## rock-salt ScSe (Fm-3m), (110) surface, 9.5 Å film
r2SCAN results
surface energy σ: 0.9 J/m²

## InAl4Sb5 (I-4m2), (100) surface, 8.8 Å film
revTPSS results
remark: doubtful: it includes the strain energy of another functional's geometry
surface energy σ: 0.5 J/m²

## La2OSe2 (Cmc21), (110) surface, 8.0 Å film
HISS results
remark: doubtful: it includes the strain energy of another functional's geometry
surface energy σ: 0.8 J/m²

## CoPt₈(110) surface (I4/mmm, tetragonal), 17.5-Å-thick slab
EAM (force field) results
surface energy σ: 2.3 J/m²

## VGe(001) surface (P2₁3, cubic), 4.8-Å-thick slab
PET-OMat-S (machine-learned potential) results
remark: doubtful
surface energy σ: 1.2 J/m²

## Ni₈Sn₂Sb(001) surface (Immm, orthorhombic), 5.5-Å-thick slab
HSE06 results
remark: doubtful: it includes the strain energy of another functional's geometry
surface energy σ: 1.8 J/m²

## TiV2 (P63/mmc), (10-10) surface, 8.7 Å film
LDA results
remark: doubtful: it includes the strain energy of another functional's geometry
surface energy σ: 2.3 J/m²

## SrPtZn(101̄0) surface (P6̄2m, hexagonal), 6.3-Å-thick slab
PET-OMat-S (machine-learned potential) results
surface energy σ: 0.7 J/m²

## InSnBi(112̄0) surface (P3m1, trigonal), 3.4-Å-thick slab
HSE06 results
remark: doubtful: it includes the strain energy of another functional's geometry
surface energy σ: 0.4 J/m²

## IrRhCo2 (I-4m2), (100) surface, 3.6 Å film
PBEsol results
surface energy σ: 2.9 J/m²

## Co₄Pt₅Ni₄(100) surface (I4/m, tetragonal), 9.4-Å-thick slab
EAM (force field) results
surface energy σ: 2.5 J/m²

## PbSn4Se5 (C2/m), (100) surface, 18.3 Å film
MACE-MPA-0 (machine-learned potential) results
remark: doubtful: the cells may differ in a second way, such as a distortion that only some of them made, so their differences needn't come from the stated change
surface energy σ: 0.2 J/m²